rev-vdW-DF2 run on Ru(0001) (clean surface), ordered monolayer of the thiol C6H6S (R-SH → RS* + ½ H2, R = phenyl), grafting density 3.97 molecules/nm², 2 per simulation cell (remark: this kind of calculation missed its lab check; a ring has leant over, and binds through its carbons) finished: monolayer thickness (from the uncoated surface's top atom to the molecules', not counting H) = 4.9 Å
rev-vdW-DF2 run on Ta(110) (clean surface), ordered monolayer of the phosphonic acid C11H25O4P (R-PO(OH)2 → RPO3H* + ½ H2, R = 11-hydroxyundecyl), grafting density 4.35 molecules/nm², 1 per simulation cell (remark: this kind of calculation missed its lab check) finished: monolayer thickness (from the uncoated surface's top atom to the molecules', not counting H) = 15.3 Å